DFT results

Hf0.5Zr0.5O2 in the tetragonal P42/nmc structure with Lu replacing 6.25% of the cations, charge-balanced by vacancies on 1.56% of the O sites, polar-phase (111) in-plane lattice, ε∥ = 0%, this phase in its lowest-energy epitaxial orientation, single quasirandom Hf15Zr15Lu2O63 supercell by r²SCAN (remark: not checked against measurements) => orientationally averaged ε∞ 4.84
bare Cu(111) slab, 1,2,4-triazole adsorbed, 0.88 nm² of surface per supercell by r2SCAN+rVV10 => shortest N–Cu distance between the molecule and the surface (N in the molecule, Cu in the surface) 2.02 Å, q_Bader of the adsorbed molecule 0.04 e